an a-Nb0.6La0.4O2.1 gate dielectric on GaN was studied in r²SCAN with hybrid band edges (remark: a learned potential made the glass), where its hole barrier equals 0.841 eV.